First-principles data

Calculations on Rh2PdZn3 (P4/mmm) (at 12 GPa) with BEEF-vdW yield an atomic volume of 13.3 Å3/atom. Calculations on KSrHgSb (F-43m) with r2SCAN yield an atomic volume of 33.3 Å3/atom.